Computed values

Compound  Space group  Case  Theory  Remark  ²⁷Al isotropic hyperfine coupling constant [MHz]  ²⁷Al dipolar hyperfine coupling b (A∥ = a_iso + 2b) [MHz]
alpha-aluminum(III) oxide  -  oxygen–lanthanum defect pair (Oᵢ–La_Al), charge -1, spin 1/2, about C1 symmetry, nucleus: Al with 6 O at 1.80 to 2.05 Å, 2.41 Å from the atom with the most spin  HSE06  this charge is never the stable one; the isotropic part lacks core polarization  -14.6  0.97
wurtzite AlN  P63mc  Si on Al's site next to a vacancy of Al, charge 0, spin 1, about C1 symmetry, nucleus: Al with 4 N at 1.87 to 1.89 Å, 1.89 Å from the atom with the most spin  r2SCAN on HSE06 geometries  the isotropic part lacks core polarization  -12.6  0.62